Simulation summary

compound	space group	case	method	remark	result	lab value
(112̄0)-oriented trigonal Nb₂CN surface	P3m1	film 9.9 angstroms in thickness	DFT (PBE)	-	average DOS within approximately ±0.2 eV of the Fermi level 0.563 states/eV per atom	-
(112̄0)-oriented hexagonal TiS surface	P6̄m2	film 9.7 angstroms in thickness	DFT (PBE)	doubtful: it includes the strain energy of another functional's geometry	surface energy per unit area 1.71 J/m^2	-
quartz (SiO₂)	P3₂21	(0001) surface, film 9.1 angstroms in thickness	DFT (PBE)	-	ionisation energy 8.34 eV	SiO2 (amorphous): ionisation energy = 9.4 eV
trigonal ZrSSe	P3̄m1	atomically thin sheet, 3 monolayers	r2SCAN+rVV10	doubtful	ionisation energy 6.26 eV	-
monoclinic Ga₂Al₃P₄As	Cm	neutral arsenic antisite on the aluminum site (site 3 of 3), 30-atom supercell, referenced to the pure elements	PET-OMat-S+D3(BJ) (machine-learned potential)	-	E_f 2.58 eV	-
TiO2(B)	C2/m	(001) surface, 12.4 Å film	DFT-LDA	-	electron affinity 4.65 eV	TiO2 (phase not stated): electron affinity = 4 eV
Ge2SSe	P21/m	sheet, 2 layers	DFT-LDA	-	electron affinity 3.81 eV	-
orthorhombic NaTh	Cmmm	-	DFT (PBEsol)	-	average DOS within approximately ±0.4 eV of the Fermi level 1.120 states/eV per atom	-
rhombohedral ordered Al₀.₅Ga₁.₅O₃	R3	-	MACE-MPA-0 (machine-learned potential)	-	formation energy from the elements -2.28 eV atom⁻¹	-
InGaSe3	R3c	(11-20) surface, 3.4 Å film	DFT (PBE)	-	mean nearest-neighbor separation 2.454 angstrom; distance between the top and bottom atomic planes of the slab 4.122 angstrom; minimum distance between any two atoms 2.383 angstrom	-
CoAl	P-3m1	-	DFT (PBEsol)	-	average DOS within approximately ±0.4 eV of the Fermi level 0.861 states/eV per atom; spin polarisation near the Fermi level -47.75 %; maximum local spin moment 1.770 Bohr magnetons	-
trigonal ordered MoS₀.₅Se₁.₅	P3m1	neutral selenium vacancy (site 3 of 3), 24-atom supercell, referenced to the pure elements	rVV10	doubtful: it includes the strain energy of another functional's geometry	E_f 2.31 eV	-
orthorhombic TaNbO₅	Pmc2₁	substitutional nitrogen on the oxygen site (next to 1 Nb and 2 Ta), substituted fraction x = 1/20	HSE06@PBE	doubtful	calculated max. energy gap near EF 2.162 eV	-
tetragonal LaMn₂Si₂	I4/mmm	neutral silicon vacancy, 25-atom supercell, referenced to the pure elements	DFT (PBE)	-	E_f 3.19 eV	-
(112̄0)-oriented rhombohedral B₂NP surface	R3m	film 7.3 angstroms in thickness	revPBE	-	ionisation energy 4.95 eV	-
GeBi2Te4	R3m	-	rev-vdW-DF2	doubtful: the gap is so narrow that the bands may be inverted	electron effective mass m* 0.12 m_e	-